formula	space group	theory	electronic density of states near the Fermi level (within about 0.2 eV) [states/eV per atom]	DOS spin polarization near EF [%]	Voigt–Reuss–Hill shear modulus [GPa]	E_VRH [GPa]	elastic stiffness c11 [GPa]	elastic stiffness c12 [GPa]
CoIr7	Fm-3m	DFT (PBEsol)	1.194	16.45	215.0	526.7	544.2	206.9